[PBEsol on rescaled r2SCAN geometries] Co (Fm-3m), Ru_Co + O_i defect complex, 108-site supercell (remark: not checked against measurements): binding energy (of the most stable configuration found, positive if they attract) = -0.002 eV
[r2SCAN+rVV10//rev-vdW-DF2] elementary step *CH₂CHNH₂ → *CHCHNH₂ + *H on the Ni/Si-terminated (010) facet of NiSi in the cell setting with b < a < c (remark: the same calculation in rev-vdW-DF2 missed its lab check): activation barrier from the adsorbed reactant = 1.73 eV, energy of the transition state relative to the gas-phase reactant = -1.10 eV
[r2SCAN] monoclinic ZrO₂ (P2₁/c), (Ti_Zr + Ge_Zr) complex, charge 0: Bader charge of O (one atom 1.2 Å from the defect's centre) = -1.30 e, Bader charge of O (one atom 2.1 Å from the defect's centre, the lower in value of 2 sorts there) = -1.30 e, Bader charge of O (one atom 2.1 Å from the defect's centre, the higher in value of 2 sorts there) = -1.24 e, Bader charge of O (one atom 2.3 Å from the defect's centre) = -1.26 e, Bader charge of O (one atom 2.7 Å from the defect's centre) = -1.33 e, Bader charge of O (mean over 2 atoms 2.9 Å from the defect's centre) = -1.33 e
[HISS] ordered Hf₀.₅Zr₀.₅O₂ (Pc), (Hᵢ + Ta_Hf) complex, net spin 0 μB at charge +2 and 1 μB at charge +1 (remark: one charge is never the lowest (negative U); the pair isn't bound at some charges; the host also self-traps holes; such values missed their lab check): vertical emission energy if radiative (hole capture at charge +1) = 3.92 eV, vertical photoionization energy (hole release from charge +2) = 5.98 eV
[PBEsol] monoclinic HfO2 (P21/c), Mg on Hf's site, charge +1, 1 unpaired electron: distance from Mg to O (the nearest O) = 2.03 Å, distance from Mg to O (the 2nd to 3rd nearest O) = 2.04 Å, distance from Mg to O (the 4th nearest O) = 2.07 Å, distance from Mg to O (the 5th nearest O) = 2.15 Å, distance from Mg to O (the 6th nearest O) = 2.22 Å, distance from Mg to O (the 7th nearest O) = 2.41 Å
[r2SCAN] 4H-SiC (P6₃mc), Sc_C center, 4H polytype, hexagonal (h) C site, charge +3, 2 unpaired electrons, Sc relaxed off the site, like an interstitial beside a vacancy: on-site force constant of Sc (softest direction) = 15.8 eV/Å², on-site force constant of Sc (intermediate direction) = 25.0 eV/Å², on-site force constant of Sc (stiffest direction) = 28.0 eV/Å²
[HSE06] α-GaN, (Ge_Ga + Fe_Ga) complex, charge +1, spin 5/2, about Cs symmetry, nucleus: Ga with 4 N at 1.94 to 1.95 Å, 3.19 Å from the atom with the most spin, mean of 2 alike (remark: the isotropic part lacks core polarization): principal ⁶⁹Ga hyperfine value (smallest in size) = 4.89 MHz, principal ⁶⁹Ga hyperfine value (middle in size) = 5.67 MHz, principal ⁶⁹Ga hyperfine value (largest in size) = 8.32 MHz
[r2SCAN] bismuth at a Σ = 19 (331)[1-10] symmetrical tilt boundary in an fcc copper bicrystal, substituting for Cu on the boundary plane, one solute atom per 1.11 nm² (remark: this method missed its lab check): segregation energy from a substitutional site in bulk Cu (negative if bound) = -0.94 eV
[r2SCAN] Al₃Ir (P6₃/mmc), Na3As-type structure, in tension along [0001], other stresses relaxed: shortest Ir-Al distance (among the unstrained crystal's neighbours, at the highest stress) = 2.43 Å, longest Ir-Al distance (among the unstrained crystal's neighbours, at the highest stress) = 3.02 Å, shortest Al-Al distance (among the unstrained crystal's neighbours, at the highest stress) = 2.82 Å, longest Al-Al distance (among the unstrained crystal's neighbours, at the highest stress) = 2.90 Å
[r2SCAN+rVV10 + harmonic transition-state theory on rescaled r2SCAN geometries and vibrations] Pd2Si (P-62m), C migration by the interstitial mechanism, in the slowest direction, within the (001) plane (remark: not checked against measurements; one saddle of the network is mostly a move of host atoms, with an assumed prefactor; one hop wasn't confirmed by a DFT saddle, so a barrier may be higher): log10 of the diffusivity in m²/s (100 °C) = -26.7, log10 of the diffusivity in m²/s (400 °C) = -17.8, log10 of the diffusivity in m²/s (800 °C) = -13.7, activation energy of diffusion (Arrhenius slope at 400 °C) = 1.48 eV, log10 of the diffusion prefactor D0 in m²/s (400 °C) = -6.7
[HSE06] monoclinic Ga₂O₃, Se_O center, charge +1, spin 1/2, on the O site with 3 Ga at a mean 1.91 Å, about C1 symmetry, nucleus: Ga with 5 O at 1.91 to 2.07 Å and 1 Se at 2.51 Å, 2.51 Å from the atom with the most spin (remark: this charge is never the stable one): quadrupole coupling eQVzz/h of ⁶⁹Ga = -6.81 MHz, field-gradient asymmetry η = 0.81, net spin on the atom (in its Voronoi cell) = 0.041 electrons, net s spin on the atom (in its PAW sphere) = 0.002 electrons, net p spin on the atom (in its PAW sphere) = 0.010 electrons, net d spin on the atom (in its PAW sphere) = 0.011 electrons
[LDA on r2SCAN+rVV10 geometries] shorted FeCAP made of (001)-oriented Pca21 Hf₀.₅Zr₀.₅O₂ and (111)-oriented, titanium-terminated TiN electrodes, 8 cation planes thick, ordered alloy, rock-salt TiN strained to fit the film, abrupt single-domain model, polarization counted from cubic fluorite, with Ru in place of the metal of the electrode's first plane at its top interface, polarized toward the top interface (remark: the same calculation in HSE06 missed its lab check): electron barrier (interface that the polarization points away from) = 0.90 eV, electron barrier (interface that the polarization points toward) = 2.33 eV, hole barrier (interface that the polarization points away from) = 3.14 eV, hole barrier (interface that the polarization points toward) = 1.72 eV